First-principles data

SevenNet-l3i5+D3(BJ) (machine-learned potential) run on W4Se5S3 (space group Cm), neutral vacancy on the S sublattice (site 1 of 3), 24-atom cell, chemical potentials of the pure elements finished: defect formation enthalpy ΔHf = 3.1 eV
HSE06 run on SnSi2Ge3 (space group I-4m2), (100) surface, 6.1 Å film, hydrogen-capped finished: calculated minimum vertical band gap = 1.748 eV
PBEsol run on Si2CGe (space group P3m1), B-on-C substitution, 1 out of 9 finished: substitution energy = -1.4 eV
PBE run on WMoN2 (tungsten molybdenum nitride) (space group P3m1), (11-20) facet, 8.7 Å thin film finished: average DOS within approximately ±0.2 eV of the Fermi level = 0.550 states/eV per atom
LDA run on Cd2HgZn3Te6 (space group P3m1) finished: calculated largest spacing between adjacent energy levels near the Fermi level = 0.392 eV, calculated HOMO-LUMO gap = 0.392 eV
PBE run on NbV5Ga2 intermetallic (space group P-4m2) finished: theoretical density = 7.002 g cm⁻³, mean NN distance = 2.438 Å, lattice parameter a = 4.909 Å, cell length c = 4.793 Å, mean separation ⟨d⟩ between vanadium and its 14 closest neighbors = 2.826 Å, mean separation ⟨d⟩ between niobium and its 14 closest neighbors = 2.853 Å
PW91 run on zinc-blende SiGe (space group F-43m), (110) facet, H-terminated 3.9 Å slab finished: calculated minimum vertical band gap = 2.155 eV
PET-MAD-S 1.6 (machine-learned potential) run on Na2Bi2S3Te (space group Cm), (010) facet, 6.3 Å thin film finished: γ_surf = 0.6 J m-2
PBEsol run on Ag2PbSiS4 (space group Aem2) (remark: doubtful: the gap is so narrow that the bands may be inverted) finished: hole effective mass mh* harmonically averaged over directions = 0.728 m0
r2SCAN run on SrPd2Ge2 (strontium palladium germanide) (space group I4/mmm), As-on-Ge substitution, 1 out of 10 finished: average DOS within approximately ±0.4 eV of the Fermi level = 0.507 states/eV per atom
LDA run on Ga3AsSb2 (space group P3m1) (remark: doubtful: it includes the strain energy of another functional's geometry) finished: formation energy = -0.2 eV per atom
PBEsol run on TaWCo6 intermetallic (space group P4/mmm) finished: average DOS within approximately ±0.4 eV of the Fermi level = 0.905 states/eV per atom